Calculated properties

Ni2LaAs2 in No. 139 by DFT (r2SCAN) -> bulk modulus B0 92 GPa
AlZn2CuTe4 in No. 121 by r2SCAN+rVV10 -> computed band gap 1.69 eV
Zr2Na5F13 in No. 12 by hybrid DFT (HSE06) -> computed direct gap Eg^dir 8.61 eV
Ag3Cs3P2 in No. 166 by DFT-PBE -> mean atomic volume 33.0 Å3/atom
U7N6Te4 in No. 139 by DFT-PBE -> mass density 11.02 g/cc, decomposition energy ΔEd (compound minus competing phases) 19 meV/atom, atomisation energy per atom 6.22 eV atom⁻¹, DOS(EF) 1.44 per eV per atom
GaTlTe2 in No. 140 by r2SCAN+rVV10 -> heat of formation -0.44 eV atom⁻¹
AgF3 in No. 15, spin-unpolarized by DFT (r2SCAN) -> computed band gap 0.13 eV
LiNiZnAl in F-43m by DFT (r2SCAN) -> mean atomic volume 12.3 Å3/atom